DFT results

1. zinc-blende InP [F-43m], -2% biaxial strain in the (110) plane: GW (G0W0@PBE) calculated direct gap Eg,dir 1.311 eV [lab value: unstrained InP (sphalerite, F-43m): band gap = 1.3 eV]